| Crystal | Symmetry | Method | Remark | E_mix (ref. CaHg₂ and SrHg₂, both Imma) [meV/atom] |
|---|---|---|---|---|
| intermetallic SrCa₃Hg₈ | Cm | PBEsol | doubtful: the reference from which the result counts may be unsound | 5.883 |